Simulation summary

PBE0-D3(BJ) on r2SCAN+rVV10 geometries run on organosilicate glass (SiCOH) with CH3/Si = 2/3 (Si27C18O45H54 model), reaction Si-O + HF → Si-F + H-O of one molecule with one Si-O bond, at one 1.63 Å bond picked as typical, with the attacked Si bonded to 3 O and 1 C, and the leaving O to 2 Si at an angle of 145° to the bond (remark: the same calculation in r2SCAN+rVV10 missed its lab check on reaction energies; the glass is a bond-switching model) finished: reaction energy (from the free gas and the empty glass, negative if favourable) = -0.23 eV
rev-vdW-DF2 run on MoH* + * → Mo* + H* on Mo(110), with * a surface site (remark: this method puts whole depositions too far uphill) finished: reaction energy (each species adsorbed separately) = -0.17 eV
optB88-vdW//rev-vdW-DF2 run on surface step CH2C(C)CC(CH)CH2* + O* → CH2C(C)CC(CH)CH* + OH* on the (10-15) face of ruthenium (remark: not checked against measurements) finished: reaction energy (each species adsorbed separately) = 0.90 eV
ωB97M-V//r2SCAN+rVV10 run on amorphous Si3N4 with 4.3 NH2 and 4.3 NH per nm², reaction Si(OH)(OtBu)3 → C12H27O4Si* + H* (by O-H scission, opening one of the surface's Si-N bonds; Si(OH)(OtBu)3 = tris(tert-butoxy)(hydroxy)silane), 1.16 nm² cell (remark: not checked against measurements; its edge-sharing tetrahedra may be unusually reactive; one patch of a glass that a learned potential made; the slab has a lower form) finished: reaction energy (from the separated reactants to the adsorbed products, with the surface annealed) = -1.95 eV
r2SCAN+rVV10//rev-vdW-DF2 run on the reaction Ti(NH2)(Cp)* + H* → Ti(NH2)* + CpH* on N/Ti-terminated TiN(100) (remark: this method puts whole depositions too far uphill) finished: reaction energy (each species adsorbed separately) = 2.51 eV
r2SCAN+rVV10 run on amorphous SiO2 with 4.1 OH/nm², reaction O-H* + MoOCl4 → O-MoOCl3* + HCl at a full inhibitor layer of acetic acid (bound by AcOH + OH* → C2H3O2* + H2O; 3.4 per nm²), 1.45 nm² cell (remark: not checked against measurements; one patch of a glass that a learned potential made; the slab has a lower form) finished: reaction energy (from the separated reactants to the adsorbed products) = 0.15 eV
rev-vdW-DF2 run on Mo((CH3)3CN)* → Mo* + (CH3)3CN* on the Si-terminated Mo3Si(110) surface (remark: this method puts whole depositions too far uphill) finished: reaction energy (each species adsorbed separately) = 0.43 eV
rev-vdW-DF2//r2SCAN+rVV10 run on Si(100)-(2×1), with one H on each dimer atom, reaction Si-H* + TiI4 → Si-I* + TiHI3, 1.18 nm² cell (remark: not checked against measurements) finished: reaction energy (from the separated reactants to the adsorbed products) = 0.22 eV, reaction energy (from the separated reactants to the separated products) = 0.88 eV, desorption energy of the gaseous product = 0.67 eV
optB88-vdW//rev-vdW-DF2 run on IrF6(a) → IrF5(a) + F(a) on the Ir(111) facet (remark: this method puts whole depositions too far uphill) finished: reaction energy (each species adsorbed separately) = -0.66 eV
RPBE//rev-vdW-DF2 run on reaction Rh(CH2CHCHCH2)(Cp)* → Rh(CH2CHCHCH2)* + (Cp)* on Rh(111) (remark: this method puts whole depositions too far uphill) finished: reaction energy (each species adsorbed separately) = -0.50 eV
optB88-vdW//rev-vdW-DF2 run on Al(CH3CH(CH2)CH3)3 + RhF6 → Al(CH3CH(CH2)CH3)3F + RhF5 (all species adsorbed, RhAl(110), Al/Rh termination) (remark: this method puts whole depositions too far uphill) finished: reaction energy (each species adsorbed separately) = -4.20 eV
HSE06-D3(BJ)//r2SCAN+rVV10 run on otherwise clean silicon (001) surface with 2×1 periodicity and a single phosphorus atom immediately below the reaction site, reaction GeH3* → GeH2* + H* (decomposition of an adsorbed fragment; the group's H moves to a surface Si atom that is three or more bonds from its site, and its Ge atom bonds to a surface Si atom that is two bonds from its site) at the two atoms of one dimer (Si-GeH3 and Si-H), 2.36 nm² cell (remark: not checked against measurements; a bare dimer is flat rather than buckled in some state) finished: reaction energy = -0.99 eV, reaction energy (to the product, at the best site found) = -1.21 eV
rev-vdW-DF2//r2SCAN+rVV10 run on amorphous HfO2 with 6.7 OH/nm², reaction EtOH → OEt* + H* (by O-H scission; EtOH = ethanol), 1.19 nm² cell (remark: not checked against measurements; one patch of a glass that a learned potential made) finished: reaction energy (from the separated reactants to the adsorbed products) = -0.85 eV
optB88-vdW//rev-vdW-DF2 run on the reaction SiI3* → SiI2* + I* on Si-terminated TiSi(210) (axes b < c < a) (remark: not checked against measurements; an adsorbate has partly split; a bond is so stretched that an adsorbate may be little more than its pieces) finished: reaction energy (each species adsorbed separately) = -0.26 eV
HSE06-D3(BJ)//r2SCAN+rVV10 run on surface-fluorinated β-Ga2O3(010), 11.6 F nm⁻², ligand transfer F* + AlCl(CH3)2 → Cl* + AlF(CH3)2, which hands Cl to a top Ga atom (originally bonded to 3 F and 2 O; already with 1 Cl in place of as many F), 1.37 nm² cell (remark: not checked against measurements; other bonds change too; the ligand ends on another atom; the surface is metastable, as it has a lower form) finished: reaction energy (from the separated reactants to the separated products) = -0.59 eV, desorption energy of the gaseous product = 1.39 eV
r2SCAN+rVV10 run on otherwise H-covered Ge(001)-2×1, reaction Cl* + H* → HCl(g) (recombinative desorption) at the two atoms of one dimer (Ge-Cl and Ge-H), 2.56 nm² cell (remark: not checked against measurements) finished: reaction energy (to the separated products) = 2.12 eV